First-principles data

Crystal & Space group & Case & Theory & Remark & Surface formation energy [J/m²] \\
\hline
(11$\bar{2}$0) AlB2-type hafnium diboride surface & P6/mmm & slab thickness = 10.9 Å & GGA-PBEsol & - & 4.0 \\
(11$\bar{2}$0) dicalcium nitride surface & R$\bar{3}$m & slab thickness = 7.1 Å & GGA-PBEsol & - & 0.8 \\
(110) thortveitite-type cadmium pyroarsenate surface & C2/m & slab thickness = 16.7 Å & GGA-PBEsol & doubtful: it includes the strain energy of another functional's geometry & 0.5 \\
(100) AlIn$_{2}$Sb$_{3}$ surface & I$\bar{4}$m2 & slab thickness = 4.5 Å & r²SCAN & - & 0.4 \\
HfW & Cmmm & (100) surface, 10.0 Å film & LDA & doubtful: it includes the strain energy of another functional's geometry & 2.7 \\
(11$\bar{2}$0) PdCo surface & R$\bar{3}$m & slab thickness = 5.4 Å & LDA & doubtful: it includes the strain energy of another functional's geometry & 2.4 \\
(100) Cu$_{2}$NiCo$_{3}$ surface & C2/m & slab thickness = 8.3 Å & SevenNet-0 (machine-learned potential) & - & 1.6 \\
(001) β-manganese dioxide surface & - & slab thickness = 5.7 Å & CHGNet 0.3.0 (machine-learned potential) & not the ground state & 1.3 \\
(010) Ge$_{2}$BiSbTe$_{5}$ surface & Cm & slab thickness = 6.2 Å & GGA-PBEsol & doubtful: it includes the strain energy of another functional's geometry & 0.2 \\
(11$\bar{2}$0) wurtzite indium(III) antimonide surface & - & slab thickness = 7.0 Å & PET-OMat-S+D3(BJ) (machine-learned potential) & - & 0.5 \\
(010) ordered Hf$_{0.5}$Zr$_{0.5}$C surface & Pmmn & slab thickness = 9.3 Å & GGA-PBEsol & - & 1.9 \\
(11$\bar{2}$0) AlCuTi surface & P3m1 & slab thickness = 4.2 Å & LDA & doubtful: it includes the strain energy of another functional's geometry & 1.9 \\
(110) MoGeSi surface & I4mm & slab thickness = 11.5 Å & GGA-PBEsol & - & 2.2 \\
InGaNAs & P3m1 & (11-20) surface, 3.8 Å film & PET-MAD-S 1.6 (machine-learned potential) & - & 0.5 \\
(110) AlCoRuNb surface & P4mm & slab thickness = 4.3 Å & PET-OMat-S (machine-learned potential) & - & 1.9 \\
Pb5SSe4 & Immm & (100) surface, 4.4 Å film & SevenNet-l3i5 (machine-learned potential) & - & 0.2 \\